First-principles data

| Formula | Symmetry | Case | Method | Result |
|---|---|---|---|---|
| YSc3O6 | Ia-3 | Y vacancy | r2SCAN with HSE06 band edges | (+1/+2) charge transition level above the VBM 0.90 eV; (+1/+2) charge transition level below the CBM 4.51 eV; (0/+1) charge transition level above the VBM 1.13 eV; donor ionization energy (0/+1) 4.28 eV; (−3/−2) charge transition level above the VBM 1.75 eV; (−3/−2) charge transition level below the CBM 3.66 eV |
| Mg3BiSb | P3m1 | (01-11) surface, ending in Bi over Mg, from the bulk band edges | r2SCAN+rVV10 | electron affinity χ 4.32 eV |